Mg4Nb2O9 (P-3c1), Mg 2p3/2 core level / hybrid DFT (HSE06) / core-level-to-VBM binding energy difference: 46.67 eV
hexagonal GaTe (P63/mmc), Ga 2p core level, reference: gallium, in space group 64 / DFT (r2SCAN) / core-level-to-VBM binding energy difference: 1117.31 eV / BE shift: 0.91 eV / initial-state component of the XPS chemical shift: 0.25 eV / core-level shift due to final-state effects: 0.66 eV
cubic InGa<sub>7</sub>As<sub>8</sub> (#216), As(3d5/2) photoemission peak / hybrid DFT (HSE06) / core-level-to-VBM binding energy difference: 40.03 eV
orthorhombic SrSnO3 (Pnma), O 1s core level, reference: IrO2, in space group 136 / DFT (r2SCAN) / core-level-to-VBM binding energy difference: 527.91 eV / BE shift: -2.09 eV / initial-state component of the XPS chemical shift: -3.76 eV / core-level shift due to final-state effects: 1.66 eV